Compound, Symmetry, Case, Method, Result
Mn2Ga2Ge, "P-3m1, no. 164", "neutral Ge interstitial (Ge_i), 30-atom simulation cell", vdW-DF-cx, density of states within about 0.4 eV of the Fermi energy 0.554 states/eV per atom; spin polarisation of the electronic states near the Fermi level 1.18 %; total spin magnetic moment of the cell 24.32 μ_B; maximum site-projected spin moment 2.752 μ_B
Rb5AuO2Te, P4/mmm, -, DFT-PBEsol, onset energy of strong light absorption (abs. coeff. 10/μm) 2.770 eV; spectral reflectance at 589 nm 14.01 %; 589 nm refractive index 2.195; Im(ñ) at 589 nm 0.056; 193 nm refractive index 1.197; Im(ñ) at 193 nm 1.181
α-cristobalite BeF2, -, -, DFT-HSE06, calculated min. direct gap 10.32 eV
LaScC, "Pmmn, no. 59", -, DFT-r2SCAN, unit-cell edge length a 3.562 Å; b-axis lattice constant 4.623 Å; cell length c 8.504 Å; calculated density 4.646 g cm⁻³; mean distance to the closest neighbouring atom 2.395 Å; closest atom–atom distance 2.320 Å